First-principles data

CF3COOH adsorbed on Si(100)-(2×1) with one OH and one H per dimer, all OH on the same side of the row (adsorbed as the whole molecule, 0.85 per square nanometre) was studied in rev-vdW-DF2//r2SCAN+rVV10 (remark: not checked against measurements; at best metastable, as a reacted form is lower in r2SCAN+rVV10), where its ΔE_ads (negative means binding) equals -0.78 eV.
Hf(NMe2)4 adsorbed on hydroxylated monoclinic HfO2(001), with 7.6 bridging OH per nm² (adsorbed as the whole molecule, 0.95 per square nanometre) was studied in HSE06-D3//r2SCAN+rVV10 (remark: not checked against measurements; at best metastable, as a reacted form is lower in r2SCAN+rVV10), where its ΔE_ads (negative means binding) equals -2.50 eV.
SiCl4 on Si-H- and NH-terminated β-Si3N4(0001) (6.0 and 6.0 per nm², respectively) (adsorbed as the whole molecule, 0.67 per square nanometre) was studied in ωB97M-V//r2SCAN+rVV10 (remark: not checked against measurements), where its ΔE_ads (negative means binding) equals -0.45 eV.
Within RPBE//rev-vdW-DF2, SiCl2 on Si/Rh(111) at an Si precoverage of 15.9 atoms/nm² (slab area 1.01 × 10⁻¹⁴ cm² per cell) (remark: the same calculation in rev-vdW-DF2 missed its lab check on clean surfaces) is found to have a binding energy to the surface (negative if bound) of -1.12 eV and an adsorption energy penalty vs. the clean surface (positive = weaker binding) of 1.41 eV.
[Al(CH3CH(CH2)CH3)2(Me-amd)] adsorbed on a (110)-oriented RhAl substrate with a mixed Al/Rh terminating layer (Me-amd: N,N'-dimethylacetamidinate) was studied in RPBE//rev-vdW-DF2 (remark: the same calculation in rev-vdW-DF2 missed its lab check), where its binding energy to the surface (negative if bound) equals 0.66 eV and its formation energy relative to Al(s), CH4(g), NH3(g) and H2(g) equals 11.49 eV.
Within RPBE//rev-vdW-DF2, iPr-dad adsorbed on Co/Si-terminated CoSi2(110) (iPr-dad: 1,4-diisopropyl-1,4-diazabutadiene) (remark: the same calculation in rev-vdW-DF2 missed its lab check) is found to have a binding energy to the surface (negative if bound) of -0.35 eV and an E_f [CH4(g)/NH3(g)/H2(g) reference] of 9.25 eV.
Within rev-vdW-DF2, Si2H6 on F/Ir(111) at an F precoverage of 11.6 atoms/nm² (slab area 1.03 × 10⁻¹⁴ cm² per cell) (remark: this method missed its lab check on clean surfaces; a pose with a barely broken bond is lower; an adsorbate has partly split; an adsorbed state may be short-lived; it may split as it lands) is found to have a binding energy to the surface (negative if bound) of -3.58 eV.
Within RPA@PBEsol//r2SCAN+rVV10, EtOH adsorbed on Mo(110), with half a layer of O in threefold hollows (2×1) (coverage 0.89 per nm², intact) (remark: not checked against measurements) is found to have a ΔE_ads (negative means binding) of -0.91 eV.
BF3 on 1L h-BN, free-standing (adsorbed as the whole molecule, 0.74 per square nanometre) was studied in RPBE-D3//r2SCAN+rVV10 (remark: not checked against measurements), where its ΔE_ads (negative means binding) equals -0.16 eV.
Within r2SCAN+rVV10, graphene-adsorbed OH (free-standing sheet, no substrate) (adsorbed as the whole molecule, 0.77 per square nanometre) (remark: not checked against measurements) is found to have a ΔE_ads (negative means binding) of -0.58 eV.
Within optB88-vdW//rev-vdW-DF2, cyclo-C(CH2CH3)(SiCl3)CHCHCHCH adsorbed on the Ni/Si-terminated NiSi(111) surface (remark: the same calculation in rev-vdW-DF2 missed its lab check) is found to have a binding energy to the surface (negative if bound) of -1.75 eV and a formation energy referenced to gas-phase CH4, SiH4, HCl and H2 of 2.76 eV.
SiH2(NHtBu)2 adsorbed on fluorinated α-Al2O3(0001), with 15.3 bridging F per nm² (adsorbed as the whole molecule, 0.73 per square nanometre) was studied in RPBE-D3//r2SCAN+rVV10 (remark: not checked against measurements), where its ΔE_ads (negative means binding) equals -0.56 eV.